Computed values

Q: What does r2SCAN+rVV10 give for a 4-layer stack of InSe in AbbA CaaC BccB CbbC stacking (sites lettered from the bottom, anions in capitals) (remark: not checked against measurements)?
A: The share of the CBM partial charge density in layer 1 from the bottom is 21 %, the share of the CBM partial charge density in layer 2 from the bottom is 31 %, the share of the CBM partial charge density in layer 3 from the bottom is 29 % and the share of the CBM partial charge density in layer 4 from the bottom is 19 %.